Compound & Space group & Method & Result \\
\hline
SnNb$_3$P$_6$O$_{24}$ & R3, rhombohedral & DFT-r2SCAN & m$_h$* (ab plane) 16 m_0; hole effective mass along [001] 7.4 m_0 \\
PtZnTeO$_6$ & P4$_2$nm, tetragonal & r2SCAN shifted to the HSE06 gap & refractive index for 589 nm light polarised normal to the c axis 2.41; index of refraction for c-polarized light (589 nm) 2.64 \\